DyCuPb (P63mc) | HSE06 hybrid DFT | undoped Seebeck coefficient at room temperature in the density-of-states scattering model 8 uV/K | undoped Seebeck coefficient at 600 K in the density-of-states scattering model 21 uV/K | undoped Seebeck coefficient at 900 K in the density-of-states scattering model 30 uV/K
BaAuTeF (P4/nmm) | r²SCAN+SOC (remark: The undoped crystal's own electrons and holes change the coefficient by 10 μV/K or more up to 10¹⁸ per cm³ at 900 K, and the second set's often at heavier doping and lower temperature too. Those values hang on the gap, and on giving electrons and holes the same relaxation time. r2SCAN usually makes a gap too narrow. HSE06 gives these bands a gap of 1.33 eV) | undoped Seebeck coefficient at 600 K in the density-of-states scattering model -489 uV/K | undoped Seebeck coefficient at 900 K in the density-of-states scattering model -354 uV/K
defect chalcopyrite zinc indium selenide | r²SCAN+SOC | undoped Seebeck coefficient at 900 K in the density-of-states scattering model -777 uV/K
Ag4HfTe4 (I-42m) | r²SCAN+SOC | undoped Seebeck coefficient at 900 K in the density-of-states scattering model 290 uV/K
Sr2CuZn2P3 (P63/mmc) | HSE06+SOC | undoped Seebeck coefficient at 600 K in the density-of-states scattering model 423 uV/K | undoped Seebeck coefficient at 900 K in the density-of-states scattering model 350 uV/K
strontium trisulfide (Aea2) | r²SCAN+SOC | undoped Seebeck coefficient at 900 K in the density-of-states scattering model 622 uV/K
Cu3AsSeS3 (Cm) | HSE06+SOC | undoped Seebeck coefficient at room temperature in the density-of-states scattering model -284 uV/K | undoped Seebeck coefficient at 600 K in the density-of-states scattering model -244 uV/K | undoped Seebeck coefficient at 900 K in the density-of-states scattering model -167 uV/K
AgMg2InTe4 (I-42m) | HSE06+SOC | undoped Seebeck coefficient at 900 K in the density-of-states scattering model -983 uV/K
gallium(III) sulfide (R-3m) | r²SCAN+SOC (remark: The undoped crystal's own electrons and holes change the coefficient by 10 μV/K or more up to 10¹⁹ per cm³ at 600 K and up to 10²⁰ at 900 K, and the second set's often at heavier doping and lower temperature too. Those values, of which some even have their sign reversed, hang on the gap, and on giving electrons and holes the same relaxation time. r2SCAN usually makes a gap too narrow. HSE06 gives these bands a gap of 1.01 eV) | undoped Seebeck coefficient at room temperature in the density-of-states scattering model -865 uV/K | undoped Seebeck coefficient at 600 K in the density-of-states scattering model -447 uV/K | undoped Seebeck coefficient at 900 K in the density-of-states scattering model -308 uV/K
CuAu-ordered InAlAs2 (P-4m2) | r²SCAN+SOC | undoped Seebeck coefficient at 600 K in the density-of-states scattering model -974 uV/K | undoped Seebeck coefficient at 900 K in the density-of-states scattering model -652 uV/K
Ba5Ti2N6 (P-1) | r²SCAN+SOC | undoped Seebeck coefficient at 900 K in the density-of-states scattering model -1003 uV/K
SrCuBi (P63/mmc) | r²SCAN+SOC (remark: The undoped crystal's own electrons and holes change the coefficient by 10 μV/K or more up to 10¹⁹ per cm³ at 300 K, up to 10²⁰ at 600 K and up to 10²⁰ at 900 K, and the second set's often at heavier doping and lower temperature too. Those values, of which some even have their sign reversed, hang on the overlap, and on giving electrons and holes the same relaxation time. r2SCAN can close a real gap) | undoped Seebeck coefficient at room temperature in the density-of-states scattering model 77 uV/K | undoped Seebeck coefficient at 600 K in the density-of-states scattering model 61 uV/K | undoped Seebeck coefficient at 900 K in the density-of-states scattering model 50 uV/K
α-germanium monosulfide | HSE06+SOC | undoped Seebeck coefficient at 900 K in the density-of-states scattering model -310 uV/K
SrLaCuTe2S (Cmcm) | HSE06+SOC | undoped Seebeck coefficient at 600 K in the density-of-states scattering model -143 uV/K | undoped Seebeck coefficient at 900 K in the density-of-states scattering model -225 uV/K
BeZnSn2As4 (I-42m) | HSE06+SOC | undoped Seebeck coefficient at 600 K in the density-of-states scattering model -430 uV/K | undoped Seebeck coefficient at 900 K in the density-of-states scattering model -365 uV/K
WC-type tantalum nitride | HSE06+SOC | undoped Seebeck coefficient at room temperature in the density-of-states scattering model 32 uV/K | undoped Seebeck coefficient at 600 K in the density-of-states scattering model 23 uV/K | undoped Seebeck coefficient at 900 K in the density-of-states scattering model 22 uV/K
BaLa2ZnS5 (I4/mcm) | r²SCAN+SOC | undoped Seebeck coefficient at 900 K in the density-of-states scattering model -781 uV/K
YZnInSe3 (Cmcm) | r²SCAN+SOC | undoped Seebeck coefficient at 900 K in the density-of-states scattering model 731 uV/K
Ru3Al2Si3 (P-1) | HSE06+SOC | undoped Seebeck coefficient at room temperature in the density-of-states scattering model 976 uV/K | undoped Seebeck coefficient at 600 K in the density-of-states scattering model 498 uV/K | undoped Seebeck coefficient at 900 K in the density-of-states scattering model 336 uV/K
AgO (I41/a) | r²SCAN+SOC (remark: The undoped crystal's own electrons and holes change the coefficient by 10 μV/K or more up to 10¹⁹ per cm³ at 300 K, up to 10²⁰ at 600 K and up to 10²¹ at 900 K, and the second set's often at heavier doping and lower temperature too. Those values, of which some even have their sign reversed, hang on the gap, and on giving electrons and holes the same relaxation time. r2SCAN usually makes a gap too narrow. HSE06 gives these bands a gap of 0.89 eV) | undoped Seebeck coefficient at room temperature in the density-of-states scattering model -9 uV/K | undoped Seebeck coefficient at 600 K in the density-of-states scattering model -48 uV/K | undoped Seebeck coefficient at 900 K in the density-of-states scattering model -43 uV/K
PdPt3Se8 (R-3m) | r²SCAN+SOC (remark: The undoped crystal's own electrons and holes change the coefficient by 10 μV/K or more up to 10²⁰ per cm³ at 300 K, up to 10²⁰ at 600 K and up to 10²¹ at 900 K, and the second set's often at heavier doping and lower temperature too. Those values, of which some even have their sign reversed, hang on the overlap, and on giving electrons and holes the same relaxation time. r2SCAN can close a real gap. HSE06 gives these bands a gap of 0.06 eV) | undoped Seebeck coefficient at room temperature in the density-of-states scattering model -77 uV/K | undoped Seebeck coefficient at 600 K in the density-of-states scattering model -66 uV/K | undoped Seebeck coefficient at 900 K in the density-of-states scattering model -57 uV/K
LaP2 (Cc) | HSE06+SOC | undoped Seebeck coefficient at 600 K in the density-of-states scattering model -573 uV/K | undoped Seebeck coefficient at 900 K in the density-of-states scattering model -488 uV/K
Cd2TeS (P-4m2) | HSE06+SOC | undoped Seebeck coefficient at 600 K in the density-of-states scattering model -945 uV/K | undoped Seebeck coefficient at 900 K in the density-of-states scattering model -653 uV/K
Ag3TaTe4 (P-43m) | r²SCAN+SOC | undoped Seebeck coefficient at 900 K in the density-of-states scattering model 662 uV/K